Crystal, Case, Theory, Remark, Result
"H-Ge(100) surface (2×1, 1 H on each dimer atom)", "etch step (*Ge)2GeCl2 → the surface without it + GeCl2(g) (GeCl2 leaving; once the site has reacted with 1 HCl), cell area 1.28 nm²", HSE06-D3(BJ)//r²SCAN+rVV10, r2SCAN+rVV10 missed its lab check on desorption, rxn energy (to sep. products) 2.89 eV; E_des of the gaseous product 0.83 eV
elementary step SiHOC(CH₃)(CHC(CH₃)(O))(ads) → acac(ads) + SiH(ads) on the Ir(100) surface, acac: acetylacetonate, r²SCAN+rVV10//rev-vdW-DF2, not checked against measurements, reaction energy for separately adsorbed reactants and products -0.68 eV
surface step H₂* → 2 H* over mixed Al/Co-terminated CoAl(110) carrying 3.3 N(CH₃)₂ per nm², supercell area of 0.91 nm², r²SCAN+rVV10//rev-vdW-DF2, not checked against measurements; the slab's lower magnetic state isn't used, reaction energy for separately adsorbed reactants and products -1.71 eV
elementary step AlH(CH₃)₂* + * → AlH(CH₃)* + CH₃* on Al-terminated NiAl(100), -, RPBE//rev-vdW-DF2, this method puts whole depositions too far uphill, reaction energy for separately adsorbed reactants and products -0.81 eV
otherwise clean Si(001)-(2×1) with a Ge top layer, "reaction SiH2Cl* → SiHCl* + H* (decomposition of an adsorbed fragment; the group's H moves to a surface Ge atom that is two bonds from its site) at the two atoms of one dimer (Ge-SiH2Cl and Ge-Cl), 2.36 nm² supercell", HSE06-D3(BJ)//r²SCAN+rVV10, not checked against measurements; the reference surface relaxed to a lower form, reaction energy ΔE 0.98 eV; reaction energy for forming the product at the most favourable site found -0.26 eV
"hydroxylated wurtzite ZnO(0001), with 5.6 bridging OH per nm²", "reaction O-InMe(dmp)* + H2O → O-In(OH)(dmp)* + CH4 (co-reactant's ligand exchange; following O-H* + InMe2(dmp) → O-InMe(dmp)* + CH4; the grafted In is bonded to one O and one OH of the surface; dmp = 3-dimethylaminopropyl), 1.08 nm² cell", RPBE//r²SCAN+rVV10, not checked against measurements; other bonds change too; the polar slab has an unscreened field; the reference surface relaxed to a lower form, "reaction energy after desorption of the gaseous product, relative to the separated reactants -1.21 eV; energy of reaction from isolated reactants to adsorbed products, before any product desorbs -0.67 eV; desorption energy of the volatile product -0.54 eV"
"OH-terminated SiO₂(101) (α-cristobalite, single silanols, 4.9 OH nm⁻²)", "etch step (*NH)2(*O)SiF + HF(g) + NH3(g) → (*NH)2SiF2 + *OH + NH3(g) (HF breaking the Si-O back bond, with NH3 as the proton's relay; NH in place of two of the site's O neighbours), cell area 1.63 nm²", rev-vdW-DF2//r²SCAN+rVV10, not checked against measurements, "relative energy of the separated products (separated reactants = 0) 0.09 eV; rxn energy (sep. reactants → sep. products, best site found) -0.17 eV"
acac* → CH₃C(O)CHC(CH₂)O* + H* on Al/Ru-terminated RuAl(110), acac: acetylacetonate, optB88-vdW//rev-vdW-DF2, not checked against measurements, reaction energy for separately adsorbed reactants and products -0.11 eV
reaction H2* → 2 H* on Si-terminated C54-TiSi2(111) precovered with 17.6 H per nm², supercell area of 1.36 nm², r²SCAN+rVV10//rev-vdW-DF2, not checked against measurements; the surface itself rearranges; the layer has a lower arrangement that the search missed; the search may have missed a lower arrangement of the layer; may include a further rebuilding of the surface, reaction energy for separately adsorbed reactants and products -0.53 eV
dissociation of adsorbed CCHCHCC into adsorbed CHCHC and C2 on the Al-terminated (110) surface of D0₂₃ ZrAl₃, -, r²SCAN+rVV10//rev-vdW-DF2, not checked against measurements, reaction energy for separately adsorbed reactants and products 0.57 eV
reaction Al(acac)I* → AlI* + acac* on Al-terminated Ni2Al3(10-11), acac: acetylacetonate, rev-vdW-DF2, this method puts whole depositions too far uphill, reaction energy for separately adsorbed reactants and products 0.17 eV
"Si(100)-(2×1) slab fully H-capped at the dimers, one H per dimer atom", "etch step (*Si)2SiBr2 + Br(g) → (*Si)SiBr3 + *Si• (Br• breaking the Si-Si back bond; once the site has reacted with 1 HBr), 1.18 nm² supercell", HSE06-D3(BJ)//r²SCAN+rVV10, not checked against measurements; the path was followed in a higher electronic state; without the halogen atom's spin-orbit coupling, reaction energy from the separated reactants to the product -1.29 eV
glassy In₂O₃, "reaction In-O + CH3OH → In-OCH3 + H-O of one molecule with one In-O bond, at one 2.12 Å In–O bond chosen for a low-energy product, with the attacked In bonded to 6 O and the leaving O bonded to 4 In at 94°, 94° and 115° to the bond", r²SCAN+rVV10, this method missed its lab check on reaction energies; a learned potential made the glass; other bonds change too; the search is unsure in glasses with a metal; the molecule splits at another bond first; the attacked bond doesn't fully break, energy of the product minus that of the free molecule plus the empty glass 0.38 eV
InN(0001) with adsorbed H, "reaction Al(CH3)3(g) + H* → Al(CH3)2* + CH4(g) (exchange with a surface group; the molecule's C atom bonds to the surface group's H atom, and the rest of the molecule stays on the surface) at a surface In atom, H coverage of 3/4 monolayer, surface supercell of 1.30 nm²", HSE06-D3(BJ)//r²SCAN+rVV10, not checked against measurements; a carrier lies partly on the slab's underside; a structure isn't fully relaxed; its electronic state is in doubt; other bonds change too; the product isn't quite the equation's, "reaction energy after desorption of the gaseous product, relative to the separated reactants -1.49 eV; desorption energy of the volatile product 0.31 eV"
reaction HfHCp(NH)* → HfH(Cp)* + NH* on Hf/N-terminated HfN(100), -, RPBE//rev-vdW-DF2, this method puts whole depositions too far uphill, reaction energy for separately adsorbed reactants and products 1.77 eV
amorphous InGaZnO4, "reaction In-O + H2 → In-H + H-O of one molecule with one In-O bond, mean over 3 typical bonds", r²SCAN+rVV10, this method missed its lab check on reaction energies; a learned potential made the glass; the search is unsure in glasses with a metal; reducing the cations instead may be far more favourable, energy of the product minus that of the free molecule plus the empty glass 1.18 eV